First-principles data

[PBEsol+SOC] GdYSc2O6 [Pmn21]: maximum local spin moment = 6.739 μ_B, maximum absolute m_orb over all atomic sites = 0.017 μ_B, ΔE_mix vs. Pnma GdScO3 and Pnma YScO3 = 0.262 meV per atom
[HSE06] MgGeAs2 [I-42d], Ag substituting for Ge, 1 in 8: calculated largest gap near E_F = 1.057 eV, calculated highest occupied to lowest unoccupied eigenvalue gap = 0.000 eV
[r2SCAN+rVV10] MgLaPd2Al [P4/nmm]: E_f = -0.76 eV/atom
[HSE06] Pt2NiCu3 [C2/m]: calculated bandgap energy = 0.00 eV